sapphire (aluminium oxide), Al monovacancy complexed with a F-on-O substitution, charge -2 / DFT-r2SCAN / q_Bader(Al) for one atom 0.9 Å from the defect center: 2.51 e / ⟨q_Bader⟩ over 2 O atoms at 1.5 Å from the defect centre: -1.67 e / q_Bader(O) for one atom 2.1 Å from the defect center: -1.67 e / q_Bader(O) for one atom 2.2 Å from the defect center: -1.67 e / ⟨q_Bader⟩ over 2 O atoms at 2.6 Å from the defect centre: -1.67 e / q_Bader(Al) for one atom 2.8 Å from the defect center: 2.52 e